{"compound": "Ga2PdRu", "system": "(110)-oriented film, ≈9 Å thick, Ga → Sn substitution at the outermost Ga sites", "method": "r²SCAN", "theoretical VBM–CBM gap [eV]": 0.00}
{"compound": "Ir4CoAl5", "space_group": "P4/mmm", "system": "(110) surface, 8.4 Å film", "method": "HSE06", "theoretical VBM–CBM gap [eV]": 0.00}
{"compound": "CuSn4", "space_group": "P4/nbm", "system": "(100) surface, 9.4 Å film", "method": "HSEsol+SOC", "theoretical VBM–CBM gap [eV]": 0.00}
{"compound": "NiCo4", "space_group": "C2/m, #12", "system": "(100) slab, slab thickness = 10.6 Å", "method": "MS-PBEl", "theoretical VBM–CBM gap [eV]": 0.00}